DFT results

Ta3Mo, (100) film, about 9 Å thick ({110} on the underlying cubic axes) by GGA-PBEsol → mean density of states in a window of roughly ±0.2 eV centred on EF 0.943 states/eV per atom
Ti2Rh (I4/mmm), K substituting for Ti, 1 in 18 by r²SCAN+SOC (remark: doubtful: it includes the strain energy of another functional's geometry) → energy of substitution 5.92 eV
zinc tungstate (ZnWO4), (001)-oriented film, approximately 8 Å in thickness, {101}-oriented in the parent tetragonal frame, selenium in place of the outermost oxygen by GGA-PBEsol → IP 5.71 eV
MgGaAlSe2Te2 (C2) by GGA-PBEsol → total (electronic + ionic) dielectric constant 10.2
Hf2Ge (I4/mcm), Sb substitutional on Ge (Sb_Ge), 1/8 substitution by GGA-PBEsol → mean density of states in a window of roughly ±0.4 eV centred on EF 0.429 states/eV per atom
Ga4AlN3P2 (100) surface (C2), 3.8 Å thick by HISS → electron affinity χ 4.70 eV
Zr5C3Sn2 (P-1) by r²SCAN → mean density of states in a window of roughly ±0.4 eV centred on EF 0.288 states/eV per atom
CsPbTlCl6 (P312), (11-20) surface, 14.4 Å film by GGA-PBEsol → calculated bandgap 1.93 eV